DFT results

Compound  Space group  System  measured  Theory  Remark  Result
Co7Ru  No. 229  -  -  SevenNet-l3i5 (machine-learned potential)  -  second-order elastic constant C11 145.5 GPa; second-order elastic constant C12 173.0 GPa; second-order elastic constant C44 168.0 GPa
MoW3S2Se6  -  two-dimensional crystal  -  GGA-PBE  -  CBM effective mass 0.51 m0
SrPdF4  No. 140  using the BaPdF4 cell parameters  -  GGA-PBE  -  calculated band gap 1.12 eV
GaN  -  -  band gap 3.39 eV (bulk)  HSE06  -  calculated minimum direct band gap 3.425 eV
ZrSi  No. 194  under biaxial strain of -0.8% in the (0001) plane  -  PET-OMat-S (machine-learned potential)  -  strain-induced change in total energy 1.229 meV/atom; mean in-plane normal stress in the tension-positive convention -1.165 GPa
TiAlRu2  No. 123  -  -  r²SCAN  doubtful: it includes the strain energy of another functional's geometry  enthalpy of formation -0.82 eV/atom
InGaAlAs3  No. 8  uniaxial strain ε = +1% along [001]  -  GGA-PBEsol  -  CBM effective mass 0.04 m0
Cu2AsBr  No. 156  -  -  GGA-PBEsol  -  lattice parameter a 3.553 Å; lattice constant c 7.255 Å; volumetric mass density 5.902 g/cm^3; average nearest-neighbour interatomic distance 2.326 Å; shortest bond length from Cu to its first coordination sphere 2.249 Å; largest Cu–ligand distance in the first coordination shell 2.471 Å